Simulation summary

- (001)-oriented ZnRuO4 surface (space group P2/c), terminated by O over O and ZnRu: DFT-r2SCAN mean in-plane tensile surface stress -0.9 N/m
- Ba3P2S8 (barium orthothiophosphate) (space group P-3m1), (0001)-oriented surface, terminated by Ba over 3 S: r²SCAN+rVV10 mean in-plane tensile surface stress 0.4 N/m
- (001)-oriented LaCuMnSe3 surface (space group P21/m), terminated by Se over MnSe: DFT-r2SCAN mean in-plane tensile surface stress 2.1 N/m
- (001)-oriented EuGeS3 surface (space group P-1), terminated by 3 S over Eu: r²SCAN+rVV10 mean in-plane tensile surface stress 0.2 N/m
- (100)-oriented Ba3GeO5 surface (space group P4/ncc), terminated by Ba over O: DFT-r2SCAN mean in-plane tensile surface stress 0.1 N/m
- (100)-oriented BaSnSb2 surface (space group I4/mcm), terminated by Sb over BaSn: r²SCAN+rVV10 mean in-plane tensile surface stress 0.5 N/m
- (100)-oriented FeSi-type RhSn surface, terminated by RhSn over Sn: DFT-r2SCAN mean in-plane tensile surface stress 1.9 N/m
- (001)-oriented HfCuSi surface (space group Pnma), terminated by Cu over Si: DFT-r2SCAN mean in-plane tensile surface stress 1.9 N/m